{"formula": "S1 Sn2", "sg": "P63/mmc, No. 194", "xc": "r²SCAN-L", "E_f [eV atom⁻¹]": -0.07}
{"formula": "Zn4SbP3Br4", "sg": "Cm", "xc": "rev-vdW-DF2", "conduction-band effective mass [m₀]": 0.24}
{"formula": "Ge2 S2 Sb2 Te3", "sg": "Cm, No. 8", "xc": "PBEsol", "E_f [eV atom⁻¹]": -0.10}
{"formula": "YSF (yttrium sulfide fluoride)", "sg": "P4/nmm, No. 129", "case": "on the lattice of NdSF", "xc": "r²SCAN", "optical absorption threshold at 10 per micron [eV]": 3.861, "589 nm reflectivity [%]": 18.27, "real refractive index (589 nm)": 2.493, "absorption index k at 589 nm": 0.006, "real refractive index (193 nm)": 1.855, "absorption index k at 193 nm": 2.215}